DFT results

GaF3(01-12) at its fivefold site, ligand transfer F* + BBr3 → Br* + BFBr2, which hands Br to a top Ga atom (originally bonded to 5 F), 2.01 nm² cell | transition-state theory on rev-vdW-DF2//r²SCAN+rVV10 (remark: r2SCAN+rVV10 missed its lab check on barriers; a lower path may exist; the products lie above the transition state; the saddle may be that of another motion) | log10 of the rate constant of crossing the barrier in s⁻¹ (from the adsorbed state, 150 °C): 11.5 | log10 of the rate constant of crossing the barrier in s⁻¹ (from the adsorbed state, 250 °C): 11.8 | log10 of the rate constant of crossing the barrier in s⁻¹ (from the adsorbed state, 350 °C): 12.0
Si(111) with a monolayer of H (one on each outermost Si atom), etch step (*Si)GeCl3 + HF(g) + H2O(g) → *SiH + GeCl3F(g) + H2O(g) (HF breaking the last Ge-Si back bond, with H2O as the proton's relay), 1.15 nm² cell | transition-state theory on HSE06-D3(BJ)//r²SCAN+rVV10 with a ωB97M-V cluster correction (remark: r2SCAN+rVV10 missed its lab check on barriers) | log10 of the rate constant of crossing the barrier in s⁻¹ (from the adsorbed state, 25 °C): -38.5 | log10 of the rate constant of crossing the barrier in s⁻¹ (from the adsorbed state, 250 °C): -17.4 | log10 of the rate constant of crossing the barrier in s⁻¹ (from the adsorbed state, 600 °C): -6.3
hydroxylated β-Ga2O3(010), with 5.8 terminal OH and 5.8 bridging OH per nm², reaction O-Sn(tBu)(NMe2)2* + H2O → O-Sn(tBu)(NMe2)(OH)* + HNMe2 (co-reactant's ligand exchange; following O-H* + Sn(tBu)(NMe2)3 → O-Sn(tBu)(NMe2)2* + HNMe2; the grafted Sn is bonded to one O and one OH of the surface), 1.37 nm² cell | transition-state theory on rev-vdW-DF2//r²SCAN+rVV10 (remark: r2SCAN+rVV10 missed its lab check on barriers; a higher saddle may lie on the way; a lower path may exist; the barrier may be largely the molecule's release from another site) | log10 of the rate constant of crossing the barrier in s⁻¹ (from the adsorbed state, 300 °C): 7.3 | log10 of the rate constant of crossing the barrier in s⁻¹ (from the adsorbed state, 400 °C): 8.2
β-Si3N4(0001) with 6.0 × 10¹⁴ OH/cm² and 6.0 × 10¹⁴ NH/cm², etch step (*N)2(*NH)Si(OH) + H2O(g) + H2O(g) → (*N)(*NH)Si(OH)2 + *NH + H2O(g) (H2O breaking the Si-N back bond (to *N), with a second H2O as the proton's relay), 1.50 nm² cell | transition-state theory on r²SCAN+rVV10 (remark: this method missed its lab check on barriers; the surface is metastable, as it has a lower form) | log10 of the rate constant of crossing the barrier in s⁻¹ (from the adsorbed state, 25 °C): -22.1 | log10 of the rate constant of crossing the barrier in s⁻¹ (from the adsorbed state, 250 °C): -7.8 | log10 of the rate constant of crossing the barrier in s⁻¹ (from the adsorbed state, 600 °C): -0.2
β-ZrF4(100) plus one ZrF4 formula unit, ligand transfer F* + AlCl3 → Cl* + AlFCl2, which hands Cl to the added Zr atom (originally bonded to 6 F), 1.54 nm² cell | transition-state theory on r²SCAN+rVV10 (remark: this method missed its lab check on barriers; a lower path may exist; the products lie above the transition state) | log10 of the rate constant of crossing the barrier in s⁻¹ (from the adsorbed state, 150 °C): 2.3 | log10 of the rate constant of crossing the barrier in s⁻¹ (from the adsorbed state, 250 °C): 4.0 | log10 of the rate constant of crossing the barrier in s⁻¹ (from the adsorbed state, 350 °C): 5.2
amorphous Si2N2O surface with 1.7 NH2/nm², 3.4 OH/nm² and 3.4 NH/nm², etch step (*NH)2(*O)Si(OH) + HF(g) + H2O(g) → (*NH)2(*O)SiF + H2O(g) + H2O(g) (HF replacing OH, with H2O as the proton's relay), at the Si that starts bonded to O at 1.62, O at 1.66, N at 1.70 and N at 1.73 Å, whose 1.62 Å bond breaks, 1.18 nm² cell | transition-state theory on r²SCAN+rVV10 (remark: this method missed its lab check on barriers; a higher saddle may lie on the way; its edge-sharing tetrahedra may be unusually reactive; one patch of a glass that a learned potential made; one site of one small amorphous model; the products lie above the transition state; the saddle may be that of another motion; the surface is metastable, as it has a lower form) | log10 of the rate constant of crossing the barrier in s⁻¹ (from the adsorbed state, 25 °C): -11.6 | log10 of the rate constant of crossing the barrier in s⁻¹ (from the adsorbed state, 250 °C): -1.7 | log10 of the rate constant of crossing the barrier in s⁻¹ (from the adsorbed state, 600 °C): 3.5
bare GaN(10-10) surface, reaction B(C2H5)3(g) → B(C2H5)2* + C2H5* (dissociative adsorption; B(C2H5)2 goes to the N atom and C2H5 to the Ga atom) at two top atoms that face each other across a trough (bare Ga and bare N), 1.32 nm² cell | transition-state theory on r²SCAN+rVV10 (remark: this method missed its lab check on barriers) | log10 of the rate constant of crossing the barrier in s⁻¹ (from the adsorbed state, 700 °C): 10.4 | log10 of the rate constant of crossing the barrier in s⁻¹ (from the adsorbed state, 900 °C): 10.9 | log10 of the rate constant of crossing the barrier in s⁻¹ (from the adsorbed state, 1100 °C): 11.2
otherwise clean GaN(10-10) with one Sc placed in the nearest top site of like kind that is not bonded to the site, reaction CH3* + H* → CH4(g) (recombinative desorption) at two bonded surface atoms (Ga-CH3 and N-H), 1.32 nm² cell | transition-state theory on ωB97M-V//r²SCAN+rVV10 (remark: r2SCAN+rVV10 missed its lab check on barriers) | log10 of the rate constant of crossing the barrier in s⁻¹ (700 °C): 0.1 | log10 of the rate constant of crossing the barrier in s⁻¹ (900 °C): 2.3 | log10 of the rate constant of crossing the barrier in s⁻¹ (1100 °C): 3.9